DFT results

With HSE06 on r2SCAN geometries, we obtain for a Zn atom (bonded to 4 O; 2.78 Å from the defect) at an O vacancy (charge +2; the missing O was bonded to 1 In, 1 Ga and 1 Zn; nearest metals Ga at 1.8 Å, Zn at 1.8 Å, In at 2.2 Å, Zn at 2.8 Å and Zn at 3.3 Å) in amorphous InGaZnO4 with a low mass density of 5.53 g cm⁻³ (remark: such values missed their lab check; a learned potential made the glass) a nuclear quadrupole coupling constant C_Q of ⁶⁷Zn of -27.7 MHz.